Computed values

Calculations on La2Pd4GaGe3 (space group P-4m2) with r²SCAN yield a r2SCAN resistivity of a square wire of width 8 nm at 300 K, including any spin-orbit correction of 53.4 μΩ·cm, a Drude relaxation time at 300 K (r2SCAN, with any spin-orbit correction) of 5.1 fs, a ρ_ph(77 K) from Ziman's formula (r2SCAN, with any SOC correction) of 10.81 μΩ·cm, a plasma energy ħω_p (r2SCAN) of 4.27 eV, a temperature coefficient of the phonon-limited resistivity at 300 K (r2SCAN, with any spin-orbit correction) of 0.345 % per K and a ratio of worst-direction to best-direction resistivity in r2SCAN, after any SOC correction of 2.13. Calculations on Ba3Mo2O9 (space group R-3c) with r²SCAN yield a ΔE_f of -2.8 eV atom⁻¹.